Computed values

[Boltzmann equation in r²SCAN] PbSb2O6-type SrSb2O6 [P-31m]: Wigner coherence term as a fraction of the total lattice thermal conductivity at room temperature (r2SCAN, Boltzmann transport) = 1.94 %, lattice thermal conductivity anisotropy ratio κ_max/κ_min at room temperature (BTE, r2SCAN) = 2.66, lattice thermal conductivity along the least conductive direction at room temperature (BTE, r2SCAN) = 4.89 W/(m·K), average frequency-normalised phonon linewidth at room temperature (Boltzmann transport, r2SCAN) = 0.96 %, κ_l,avg at room temperature (r²SCAN) = 10.29 W/(m·K)